DFT results

According to HSE06+BSE, cubic HfNH (F-43m) has a refractive index at 589 nm including excitonic effects of 3.256.
According to SOGGA, CdMg3S3Se (R3m) has an atomic volume of 24 Å3/atom.
At the rMS-RPBEl level, cubic IrMoZrTi (F-43m) (on the lattice of TiTaMoIr) shows a density of states within about 0.2 eV of the Fermi energy of 0.777 states/eV per atom and an average Fermi velocity of 3.875 10⁵ m/s.
At the vdW-DF2 level, tetragonal CuAu2SbSe4 (I-42m) shows a formation energy from the elements of 0.0 eV per atom.
According to PET-MAD-S 1.6 (machine-learned potential), tetragonal AlCsTe2 (I4/mcm) has a K0 of 19 GPa.
According to MACE-MPA-0+D3(BJ) (machine-learned potential), monoclinic ScSb3STe5 (Pm) has an atomic volume of 30 Å3/atom.
At the DFT-r2SCAN level, tetragonal Li2KCsS2 (P4mm) shows a density of 2.828 g/cm^3, an average nearest-neighbor distance of 2.779 Å, a lattice parameter a of 4.359 Å, a unit-cell edge length c of 7.727 Å and a mean distance d_avg of the 4 nearest atoms from the S site of 2.532 Å.
According to PET-OMAD-S (machine-learned potential), Mg6Al2N (Fm-3m) has an atomic volume of 18 Å3/atom.
According to DFT-PBEsol, trigonal ZrCs2Br6 (P-3m1) has a VRH shear modulus G of 5.65 GPa, an E_VRH of 14.59 GPa, an elastic modulus C11 of 27.09 GPa, an elastic modulus C12 of 9.16 GPa, an elastic modulus C13 of 4.41 GPa and an elastic modulus C33 of 18.36 GPa.
At the DFT-HSE06 level, orthorhombic AlAg3 (Pmm2) shows a theoretical band gap of 0.0 eV.
According to r2SCAN+SOC, hexagonal GaAg2Ti (P6_3/mmc) has an atomic volume of 17 Å3/atom.
At the DFT-r2SCAN level, triclinic AlGaMgSeS2Te (P1) (-1.6% biaxial strain in the (001) plane) (remark: without LO-TO splitting) shows a highest Γ-point phonon frequency of 429 cm⁻¹.